Calculations on the reaction NH3* → NH2* + H* on Ru(0001) precovered with 0.6 cymene per nm² (1.59 nm² cell, cymene: p-cymene) with r2SCAN+rVV10//rev-vdW-DF2 (remark: the same calculation in rev-vdW-DF2 missed its lab check on clean surfaces' barriers; the clean surface's cell may differ in width) yield a transition-state destabilization relative to the clean surface, both energies referenced to the gas (positive = less stable) of 0.28 eV.